Computed values

TaMoN (P4/nmm) by PBEsol → bulk modulus K 329 GPa
monoclinic arsenic(III) selenide (P21/c) by r2SCAN+rVV10 → bulk modulus K 21 GPa [experimental value: As2Se3 (amorphous): bulk modulus 14 GPa (adiabatic)]
Zn3Ni13O16 (P4/mmm) by r2SCAN+U → bulk modulus K 209 GPa
La3YCr4O16 (P1) by r2SCAN+U → bulk modulus K 118 GPa